DFT results

Calculations on the (311) surface plane of carbon (C) in Fd-3m with G0W0 from r2SCAN, with the vacuum from r2SCAN yield an EA (G0W0) of 1.80 eV and an IP (G0W0, most stable surface) of 7.56 eV. Measurements on C (diamond, Fd-3m) find an electron affinity of -1.3 eV (hydrogen-terminated surface) and an ionisation energy of 6.02 eV (single crystal, photoelectric threshold, type IIb, photoemission).